Pd2Se3, neutral vacancy on the Pd sublattice (VPd) in a sheet, 20-atom supercell / hybrid DFT (HSE06) (remark: doubtful) / M_tot per cell: 0.500 Bohr magnetons / highest spin magnetic moment among all atomic sites: 0.117 Bohr magnetons
Al3Cu3Ir2 in P3m1, no. 156, neutral vacancy on the Cu sublattice (VCu) (next to 4 Al, 3 Cu and 4 Ir), 32-atom supercell / HSEsol / density of states N(E) averaged over approximately EF ± 0.4 eV: 0.286 states/eV per atom
Ga3Pt2La2Ge3 in C2, no. 5 / DFT (PBEsol) / E_form: -0.85 eV per atom
AgGaSTe in I212121 / hybrid DFT (HSE06) / calculated largest eigenvalue gap in the neighborhood of the Fermi level: 1.576 eV / calculated electronic gap between occupied and empty levels: 1.576 eV